First-principles data

crystal & space group & case & method & remark & result \\
\hline
Ti3Os & Immm, no. 71 & - & SCAN+rVV10 & - & formation energy -0.53 eV per atom \\
CaHfGa & P4/nmm, no. 129 & - & HSE06 & without LO-TO splitting & highest zone-center phonon frequency 190 cm⁻¹ \\
BaLaGa4 & P6/mmm, no. 191 & - & PET-OMat-S (machine-learned potential) & - & shear modulus (Hill average) 33.16 GPa; Young's modulus (Hill average) 80.08 GPa; elastic constant C11 106.3 GPa; elastic constant C12 24.95 GPa; elastic constant C13 20.95 GPa; elastic constant C33 72.05 GPa \\
ordered InP0.25Sb0.75 & P-4m2, no. 115 & - & r2SCAN & - & formation energy -0.24 eV per atom \\
Y3Fe2Zn & P4/mmm & - & HSE06 & doubtful & volume 23.0 Å³ per atom \\
BaPdNiAl & R3m, no. 160 & - & r2SCAN & - & density 6.034 g/cm³; mean distance to the nearest neighbour 2.683 Å; lattice constant a 4.311 Å; lattice constant c 16.90 Å; mean distance from the Al site to its 6 nearest neighbours 2.521 Å \\
ordered MgSe0.5Te0.5 & I-42d, no. 122 & - & vdW-DF-cx & doubtful: it includes the strain energy of another functional's geometry & formation energy -1.04 eV per atom \\
Ta3Sn & P4/mmm & - & HSE06 & - & density of states within about 0.2 eV of the Fermi level 0.699 states/eV per atom; mean Fermi velocity 3.629 10⁵ m/s \\
Tl3TeBr & C2/m, no. 12 & (100) biaxial strain, ε = -3% & r2SCAN & - & lowest optical phonon at the zone centre (negative if imaginary) 14.68 cm⁻¹ \\
Ga4Al3N5AsP & Cm, no. 8 & - & PET-MAD-S 1.6 (machine-learned potential) & - & shear modulus (Hill average) 80.99 GPa; Young's modulus (Hill average) 203.4 GPa; highest zone-centre vibration of the computed cell 737.5 cm⁻¹; energy of mixing from Ga4Al3N5P2 and Ga4Al3N5As2 in the Cm structure -1.265 meV/atom; Poisson's ratio (Hill average) 0.256; Vickers hardness (empirical estimate) 12.23 GPa \\
W2SiC & Imm2, no. 44 & - & r²SCAN+SOC & - & density of states within about 0.2 eV of the Fermi level 0.222 states/eV per atom; mean Fermi velocity 4.652 10⁵ m/s \\
In5N4P & R3m, no. 160 & - & r²SCAN+D4 & - & formation energy -0.07 eV per atom \\
ZnIn2HfO6 & R3, no. 146 & - & r²SCAN+D3(BJ) & - & hole mass (harmonic mean over directions) 1.532 m_e \\
Ag2ZnGeSe2S2 & C2, no. 5 & - & r2SCAN & - & mean electron effective mass 0.13 electron masses \\
Li5CuO4 & C2/m, no. 12 & - & LDA+U & - & calculated smallest direct gap 1.541 eV \\
InAl2P2Sb & Imm2, no. 44 & - & PBEsol & - & bulk modulus 68 GPa \\